We ran r²SCAN on Fe4Ir3Ga in P-6m2 and found that its bulk modulus is 202 GPa.